Calculated properties

At the HSE06 level, Nb2MoO8 (space group Cmm2) (-3.6% uniaxial strain along [010], other dimensions held) (remark: doubtful: two programs disagree under PBEsol) shows a mean nearest-neighbor separation of 1.812 Å, a shortest Nb–neighbor distance in the first coordination shell of 1.768 Å and a maximum distance from Nb to its first-shell neighbors of 2.185 Å.
At the r²SCAN level, Cd3SnSe3Te (space group Amm2) (using the Pb3SnSe3Te cell parameters) shows a mean nearest-neighbor separation of 2.773 Å and a mean Cd-site bond distance (CN = 6) of 3.142 Å.
At the GGA-PBEsol level, TiCoGe (space group P-62m) (+1.6% axial strain along [0001] at fixed cross-section) shows a mean nearest-neighbor separation of 2.448 Å, a shortest Co–neighbor distance in the first coordination shell of 2.362 Å and a maximum distance from Co to its first-shell neighbors of 2.975 Å.
At the GGA-PBEsol level, RbCrS2O8 (space group P-3) (using the KCrS2O8 cell parameters) shows a mean nearest-neighbor separation of 1.636 Å and a mean Rb-site bond distance (CN = 6) of 2.898 Å.
According to HSE06, Ba4TiRuO8 (space group Cmmm) (-1.5% axial strain along [010] at fixed cross-section) has a mean nearest-neighbor separation of 2.170 Å, a shortest Ba–neighbor distance in the first coordination shell of 2.679 Å and a maximum distance from Ba to its first-shell neighbors of 2.849 Å.
According to HSE06, Bi2SbAsS6Se2 (space group P1) (on the lattice of In2SbAsS6Se2) has a mean nearest-neighbor separation of 2.331 Å and a mean Bi-site bond distance (CN = 4) of 2.729 Å.
According to r²SCAN, Ir7Al3 (space group C2/m) (+2% biaxial strain in the (010) plane, other dimensions held) has a mean nearest-neighbor separation of 2.545 Å, a shortest Ir–neighbor distance in the first coordination shell of 2.536 Å and a maximum distance from Ir to its first-shell neighbors of 3.046 Å.
At the r²SCAN level, Ta2N (space group P-31m) (+1.5% biaxial strain in the (0001) plane, other dimensions held) shows a mean nearest-neighbor separation of 2.167 Å, a shortest N–neighbor distance in the first coordination shell of 2.163 Å and a maximum distance from N to its first-shell neighbors of 2.183 Å.
At the GGA-PBEsol level, BaMn2Al2 (space group I4/mmm) (using the BaMn2Sn2 cell parameters) shows a mean nearest-neighbor separation of 2.860 Å and a mean Al-site bond distance (CN = 5) of 2.745 Å.
According to r²SCAN, Y6ScInN8 (space group P2/m) (+1.6% axial strain along [100] at fixed cross-section) has a mean nearest-neighbor separation of 2.401 Å, a shortest Sc–neighbor distance in the first coordination shell of 2.339 Å and a maximum distance from Sc to its first-shell neighbors of 2.386 Å.
At the GGA-PBEsol level, NiMoO4 (space group Cmcm) (90° spiral spin structure) shows a mean nearest-neighbor separation of 1.807 Å.
According to HSE06, SrZrSeO6 (space group P312) (on the lattice of SrZrTeO6) has a mean nearest-neighbor separation of 1.944 Å and a mean Se-site bond distance (CN = 6) of 1.819 Å.
According to r²SCAN, brookite TiO2 (space group Pbca) (+3.6% shear strain between [001] and [100]) has a mean nearest-neighbor separation of 1.889 Å, a shortest Ti–neighbor distance in the first coordination shell of 1.863 Å and a maximum distance from Ti to its first-shell neighbors of 2.079 Å.
At the HSE06 level, MgGeO3 (space group Pbca) (biaxially strained by -2.25% in the (001) plane, cell otherwise fixed) shows a mean nearest-neighbor separation of 1.775 Å, a shortest O–neighbor distance in the first coordination shell of 1.694 Å and a maximum distance from O to its first-shell neighbors of 1.794 Å.
According to r²SCAN, Sc4Ag2HgAl (space group R-3m) (using the Sc4Ag2ZnAl cell parameters) has a mean nearest-neighbor separation of 2.878 Å and a mean Hg-site bond distance (CN = 8) of 2.940 Å.
According to GGA-PBEsol, La4GeTeSe2 (space group I4/mmm) (using the La4SnTeSe2 cell parameters) has a mean nearest-neighbor separation of 3.078 Å and a mean Ge-site bond distance (CN = 6) of 3.082 Å.